Ti-doped Σ7 (321)[-111] symmetric tilt grain boundary of bcc Mo, Mo-site substitution, solute areal density 1.08 nm⁻² / LAK + Landauer transport (remark: the same calculation in r2SCAN missed its lab check on pure metals' clean boundaries; the solute hardly binds there; the solute's site lies off the boundary plane; may not be converged) / RA_doped − RA_clean: 0.057 fΩ m² / specific resistance: 0.859 fΩ m² / mean electron reflectivity: 49.6 % / Landauer conductance per unit cross-sectional area: 0.5777 ×10¹⁵ S/m²